Simulation summary

Task: estimate the rVV10 result for an isolated sheet of Pt4S3Se5 in Pm (layer count 1).
Answer: enthalpy of formation -0.3 eV atom⁻¹

Q: What does r²SCAN give for O5PbSr3 in P-43m?
A: The enthalpy of formation is -2.3 eV atom⁻¹.

Task: estimate the MS-B86bl result for AlBa2 in P-62m.
Answer: enthalpy of formation 0.0 eV atom⁻¹

Task: estimate the PBEsol result for Cu3NiTeSe3 in R3m.
Answer: enthalpy of formation -0.1 eV atom⁻¹

Task: estimate the HSE06 result for Ca3Ge2La in Pmc21 (remark: doubtful: it includes the strain energy of another functional's geometry).
Answer: enthalpy of formation -0.6 eV atom⁻¹

Q: What does r²SCAN give for Se3V2 in P-1 (remark: not the ground state)?
A: The enthalpy of formation is -1.0 eV atom⁻¹.

Task: estimate the PBEsol result for CHf3N2Zr in R3m.
Answer: enthalpy of formation -1.4 eV atom⁻¹

Q: What does HSE06 give for Al2BaPt2 in P4/nmm (remark: doubtful: it includes the strain energy of another functional's geometry)?
A: The enthalpy of formation is -1.0 eV atom⁻¹.

Task: estimate the MACE-MPA-0 (machine-learned potential) result for AlBaGa in P4/nmm.
Answer: enthalpy of formation -0.4 eV atom⁻¹

Task: estimate the r²SCAN result for Bi3Pd4 in I4/mmm.
Answer: enthalpy of formation -0.2 eV atom⁻¹

Task: estimate the r²SCAN result for Ca2Hg3MgO6 in C2/m.
Answer: enthalpy of formation -1.8 eV atom⁻¹

Q: What does r²SCAN+SOC give for CuPt5 in C2/m (remark: doubtful: it includes the strain energy of another functional's geometry)?
A: The enthalpy of formation is -0.1 eV atom⁻¹.

Q: What does PET-OMat-S (machine-learned potential) give for CdPb2Te3 in P-3m1?
A: The enthalpy of formation is -0.4 eV atom⁻¹.

Q: What does vdW-DF-C09 give for Al2CuGaIr2Ti3 in Amm2 (remark: doubtful: it includes the strain energy of another functional's geometry)?
A: The enthalpy of formation is -0.7 eV atom⁻¹.

Q: What does PET-OMat-S+D3(BJ) (machine-learned potential) give for Br6LiNaPb2 in R3?
A: The enthalpy of formation is -1.4 eV atom⁻¹.

Task: estimate the PBEsol result for CuGe2La2Pd in P-6m2.
Answer: enthalpy of formation -0.8 eV atom⁻¹

Task: estimate the r²SCAN result for Cl6InTiTl2 in R-3.
Answer: enthalpy of formation -1.4 eV atom⁻¹

Q: What does r²SCAN give for B3CCo8 in C2/m (remark: doubtful: the cell's symmetry or starting geometry may have kept it from a lower structure)?
A: The enthalpy of formation is 0.1 eV atom⁻¹.

Task: estimate the PET-MAD-S 1.6 (machine-learned potential) result for Al2As2Ga2NP in C2.
Answer: enthalpy of formation -0.5 eV atom⁻¹

Task: estimate the PBEsol result for Cd4HgS4Te in Cm.
Answer: enthalpy of formation -0.5 eV atom⁻¹

Q: What does PET-MAD-S 1.6+D3(BJ) (machine-learned potential) give for Be2Zn2TeSe3 in Pm?
A: The enthalpy of formation is -0.7 eV atom⁻¹.

Q: What does r²SCAN+rVV10 give for BiCuMnSe3 in P21/m (remark: not the ground state; doubtful: it includes the strain energy of another functional's geometry)?
A: The enthalpy of formation is -0.5 eV atom⁻¹.

Q: What does r²SCAN+rVV10 give for I2NbSSe in P-1 (remark: doubtful: it includes the strain energy of another functional's geometry)?
A: The enthalpy of formation is -0.9 eV atom⁻¹.

Q: What does r²SCAN give for MgPd3ScY in I4/mmm?
A: The enthalpy of formation is -0.8 eV atom⁻¹.